crystal & space group & system & functional & net magnetic moment μ [μ_B/atom] \\
\hline
Sr2CuCoO6 & P4/mmm & +1% axial strain in the [100] direction & GGA-PBEsol & 0.31 \\
V2Cr3CP3 & P6_3/mcm & - & GGA-PBE & 0.00 \\